DFT results

At the SCAN+rVV10 level, Sc2CI2 in R-3m, No. 166 (C2/m starting geometry) shows a hole effective mass (harmonic mean over directions) of 0.348 m₀ and a total-energy difference E − E_P-3m1 of 0.35 meV per atom.